[CCSD(T)//ωB97X-D3(BJ)] gas-phase dissociative ionization e⁻ + SiMe2(NEt2) → SiMe2⁺ + NEt2 + 2 e⁻ (remark: not checked against measurements): thermochemical threshold energy at 0 K = 10.74 eV
[ωB97M-V//ωB97X-D3(BJ)] the gas-phase dissociative ionization e⁻ + Ru(CO)3(thf) → Ru(CO)2(thf)⁺ + CO + 2 e⁻, thf: tetrahydrofuran (remark: not checked against measurements; far from the other functionals): thermochemical threshold energy at 0 K = 7.70 eV
[PBE0-D3(BJ)//ωB97X-D3(BJ)] gas-phase dissociative ionization e⁻ + MgCl(NHtBu) → MgCl + NHtBu⁺ (rearranged) + 2 e⁻ (remark: not checked against measurements): thermochemical threshold energy at 0 K = 8.03 eV
[CCSD(T)//ωB97X-D3(BJ)] the gas-phase dissociative electron attachment e⁻ + SiMeCl2 → SiMeCl + Cl⁻ (remark: not checked against measurements): thermochemical threshold energy at 0 K = -0.23 eV
[r2SCAN-D4//ωB97X-D3(BJ)] the gas-phase dissociative electron attachment e⁻ + GeCl2Br → GeCl2 + Br⁻ (remark: not checked against measurements): thermochemical threshold energy at 0 K = -1.71 eV
[ωB97M-V//ωB97X-D3(BJ)] the gas-phase dissociative ionization e⁻ + AlCl2(NH3) → AlCl2 + NH3⁺ + 2 e⁻ (remark: not checked against measurements): thermochemical threshold energy at 0 K = 11.24 eV
[PBE0-D3(BJ)//ωB97X-D3(BJ)] gas-phase dissociative ionization e⁻ + WF5(OSiMe3) → WF5⁺ + OSiMe3 + 2 e⁻ (remark: not checked against measurements): thermochemical threshold energy at 0 K = 13.64 eV
[ωB97M-V//ωB97X-D3(BJ)] gas-phase EI fragmentation pathway Zr(OH)₄ + e⁻ → [Zr(OH)₃]⁺ + OH + 2e⁻ (remark: not checked against measurements): thermochemical threshold energy at 0 K = 11.71 eV
[r2SCAN-D4//ωB97X-D3(BJ)] dissociative electron attachment to gas-phase CrO₂Cl(NH₂) yielding CrOCl(NH₂)⁻ + O (remark: not checked against measurements; the double hybrid and the other functionals disagree): thermochemical threshold energy at 0 K = 3.34 eV
[B2GP-PLYP-D3(BJ)//ωB97X-D3(BJ)] the gas-phase dissociative electron attachment e⁻ + SiOI → SiI⁻ + O (remark: not checked against measurements): thermochemical threshold energy at 0 K = 4.21 eV
[ωB97M-V//ωB97X-D3(BJ)] gas-phase dissociative ionization e⁻ + GaCl(NMe2)2 → Ga(NMe2)2 + Cl⁺ + 2 e⁻ (remark: not checked against measurements): thermochemical threshold energy at 0 K = 17.56 eV
[PBE0-D3(BJ)//ωB97X-D3(BJ)] gas-phase dissociative ionization e⁻ + Nb(O)Me2 → NbMe2 + O⁺ + 2 e⁻ (remark: not checked against measurements): thermochemical threshold energy at 0 K = 21.36 eV
[CCSD(T)//ωB97X-D3(BJ)] gas-phase EI fragmentation pathway SiCl₃(NH₂) + e⁻ → [SiCl₃]⁺ + NH₂ + 2e⁻ (remark: not checked against measurements): thermochemical threshold energy at 0 K = 12.54 eV
[B2GP-PLYP-D3(BJ)//ωB97X-D3(BJ)] gas-phase dissociative ionization e⁻ + MoCl3(OiPr) → MoCl3⁺ + OiPr + 2 e⁻ (remark: not checked against measurements): thermochemical threshold energy at 0 K = 12.49 eV
[ωB97M-V//ωB97X-D3(BJ)] gas-phase electron–WHCl₅ collision process yielding the WHCl₄⁺ fragment ion, a neutral Cl atom and 2 free electrons (remark: not checked against measurements): thermochemical threshold energy at 0 K = 10.37 eV
[B2GP-PLYP-D3(BJ)//ωB97X-D3(BJ)] the gas-phase ion-pair formation e⁻ + Rh(EtCp)(cod) → Rh(EtCp)⁻ + cod⁺ + e⁻, cod: 1,5-cyclooctadiene (remark: not checked against measurements; the double hybrid and the other functionals disagree): thermochemical threshold energy at 0 K = 12.19 eV